According to r2SCAN+rVV10, an inhibitor layer of acetone (bound by acetone → C3H5O* + ½ H2) on bare (110) face of molybdenum (1.54 nm² cell, 0.7 molecules per nm²) has a mean carbon-molybdenum bond length to the surface of 2.44 Å, a mean oxygen-molybdenum bond length to the surface of 2.15 Å, a mean Q_Bader of a molecule's largest adsorbed fragment of -1.06 e and a change in the cell's dipole moment from the uninhibited surface (positive if its positive end points outward) of 0.31 e Å.